{"compound": "CsIF", "space_group": "I4/mmm", "method": "DFT-PBEsol", "elastic stiffness c13 [GPa]": 14.36, "elastic stiffness c33 [GPa]": 61.06, "elastic stiffness c44 [GPa]": 3.96, "isotropic Poisson ratio (VRH)": 0.334, "polycrystalline P-wave velocity [km s⁻¹]": 2.434, "vt (polycrystal) [km s⁻¹]": 1.216}
{"compound": "tetragonal ordered Cs0.5Rb0.5H", "space_group": "P4/mmm, tetragonal", "method": "DFT-PBEsol", "hole effective mass (harmonic mean over directions) [m_0]": 0.407, "G_Hill [GPa]": 11.05, "Hill-averaged Young's modulus [GPa]": 26.66, "elastic stiffness c11 [GPa]": 48.78, "elastic stiffness c12 [GPa]": -1.84}
{"compound": "tetragonal UIr2Si2", "space_group": "P4/nmm, tetragonal", "method": "DFT (r2SCAN)", "remark": "not the ground state; doubtful: the cell isn't fully relaxed", "enthalpy of formation [eV per atom]": -0.95}
{"compound": "Ti5Co6Cu", "space_group": "Immm", "system": "-1.5% uniaxial strain along [001]", "method": "DFT (r2SCAN)", "electronic density of states near the Fermi level (within about 0.4 eV) [states/eV per atom]": 0.794, "energy relative to the unstrained structure [meV/atom]": 0.947, "uniaxial tensile stress (negative in compression) [GPa]": -2.094}
{"compound": "orthorhombic Mg2CdSe2Te", "space_group": "Cmc21, orthorhombic", "method": "DFT (r2SCAN)", "electron band mass [m_0]": 0.19}
{"compound": "AgCu2SbTe4", "space_group": "I-42m", "method": "SevenNet-l3i5 (machine-learned potential)", "remark": "without LO-TO splitting", "highest phonon wavenumber at q = 0 (without LO–TO splitting) [1/cm]": 165}
{"compound": "TiWCo9Cu", "space_group": "R3m", "system": "+0.75% uniaxial strain along [1-100]", "method": "DFT-PBEsol", "average Poisson strain [%]": -0.229}
{"compound": "C7H9NO2S", "space_group": "P1", "system": "at 3 GPa", "method": "HSE06+D3", "calculated bandgap energy [eV]": 4.87}
{"compound": "tetragonal H4Pb2CuO4Br2", "space_group": "P4mm, tetragonal", "system": "on the lattice of H4Pb2CuO4Cl2", "method": "DFT-PBEsol", "electronic density of states near the Fermi level (within about 0.4 eV) [states/eV per atom]": 0.092, "maximum local spin moment [Bohr magnetons]": 0.595}
{"compound": "LiZn2AlO4", "space_group": "I-42m", "method": "DFT (r2SCAN)", "V/N [Å3/atom]": 10.9}
{"compound": "D019 trititanium aluminide", "system": "+2.4% biaxial strain in the (10-10) plane", "method": "r2SCAN+D3(BJ)-ATM", "energy relative to the unstrained structure [meV/atom]": 13.37, "average of the two in-plane principal stresses (tension taken as positive) [GPa]": 5.363}
{"compound": "HfTa2Ir3Zn6", "space_group": "Cmm2", "method": "DFT-PBEsol", "electronic density of states near the Fermi level (within about 0.4 eV) [states/eV per atom]": 0.503, "G_Hill [GPa]": 57.31, "Hill-averaged Young's modulus [GPa]": 153.2, "isotropic Poisson ratio (VRH)": 0.337, "polycrystalline P-wave velocity [km s⁻¹]": 4.087, "vt (polycrystal) [km s⁻¹]": 2.027}